Computed values

- beta-Si3N4, point defect Sb(N), on N bonded to 3 Si at 1.74 Å on average, magnetization 1 μB per cell at charge -1 and 0 μB per cell at charge -2, not the lowest-energy form at charge -2: HISS (remark: it has rearranged away from the named sites; one charge is never the lowest (negative U); such barriers missed their lab check, and real ones can be far lower) classical electron capture barrier at charge -1 from the configuration coordinate diagram 0.00 eV, activation barrier for capture of an electron at charge -1, Marcus model 0.01 eV, Marcus barrier for hole capture in charge state -2 1.97 eV
- diamond cubic Si in Fd-3m, no. 227, S(Si)-Cl(i) associate, total magnetic moment 0 μB for q = +1 and 1 μB for q = 0: DD-r2SCAN (remark: it has rearranged away from the named sites; one vibration describes it poorly; from an extrapolated curve; such barriers missed their lab check, and real ones can be far lower) classical electron capture barrier at charge +1 from the configuration coordinate diagram 0.00 eV, activation barrier for capture of an electron at charge +1, Marcus model 0.00 eV
- monoclinic HfO2 in P21/c, interstitial Hf, net spin 1 μB at charge +1 and 0 μB at charge 0, in a metastable form at charge +1: DD-r2SCAN (remark: such barriers missed their lab check, and real ones can be far lower) classical electron capture barrier at charge +1 from the configuration coordinate diagram 0.15 eV, activation barrier for capture of an electron at charge +1, Marcus model 0.11 eV
- α-quartz SiO2 in P3_221, no. 154, point defect O(i), spin-polarized, total moment 1 μB at charge state -1 and 0 μB at charge state -2, not the lowest-energy structure but a metastable one at charge state -1: r2SCAN (remark: from an extrapolated curve; such barriers missed their lab check, and real ones can be far lower) classical activation energy for hole capture at charge -2, from the CC diagram 0.92 eV
- 4H-SiC, O(C)-V(Si) associate, on a hexagonal C lattice site and a quasi-cubic Si lattice site, total spin moment 1 μB in the +1 charge state and 2 μB in the 0 charge state: r2SCAN (remark: may be a broken-symmetry spin state; such barriers missed their lab check, and real ones can be far lower) classical activation energy for hole capture at charge 0, from the CC diagram 0.15 eV, Marcus barrier for hole capture in charge state 0 0.15 eV
- wurtzite GaN in P6_3mc, no. 186, point defect W(Ga), total magnetic moment 1 μB for q = +2 and 2 μB for q = +1: r2SCAN (remark: from an extrapolated curve; such barriers missed their lab check, and real ones can be far lower) classical activation energy for hole capture at charge +1, from the CC diagram 0.30 eV
- InGaZnO4 in P2/m, no. 10, point defect O(i), cation-ordered structure, total magnetic moment 1 μB for q = -1 and 0 μB for q = -2: HISS (remark: one charge is never the lowest (negative U); from an extrapolated curve; such barriers missed their lab check, and real ones can be far lower) classical activation energy for hole capture at charge -2, from the CC diagram 0.75 eV